TiV3Mn4 (space group C2/m) by MS-B86bl (remark: doubtful: it includes the strain energy of another functional's geometry) → energy relative to the Pmmm ordering 1.195 meV atom⁻¹
Ba<sub>2</sub>AgAuIn (space group Imm2, #44) by TPSS (remark: doubtful: it includes the strain energy of another functional's geometry) → energy relative to the Pmmm ordering -2.794 meV atom⁻¹
VZnHgGa (space group I4/mmm, #139) by vdW-DF3-opt1 (remark: doubtful: it includes the strain energy of another functional's geometry) → energy relative to the Pmmm ordering 1.943 meV atom⁻¹
W2NiPt (space group P4/mmm) by MACE-MPA-0 (machine-learned potential) → energy relative to the Pmmm ordering -1.939 meV atom⁻¹
VPdPt (space group Fddd, #70) by mBEEF (remark: doubtful: it includes the strain energy of another functional's geometry) → energy relative to the Pmmm ordering -7.630 meV atom⁻¹
Ta4WMo3 (space group C2/m) by WC (remark: doubtful: it includes the strain energy of another functional's geometry) → energy relative to the Pmmm ordering 0.281 meV atom⁻¹
Pb4SSeTe2 (space group Fmmm, no. 69) by hybrid DFT (HSE06) → energy relative to the Pmmm ordering -32.36 meV atom⁻¹
Y<sub>2</sub>ScInN<sub>4</sub> (space group Fmmm, #69) by hybrid DFT (HSE06) → energy relative to the Pmmm ordering -21.81 meV atom⁻¹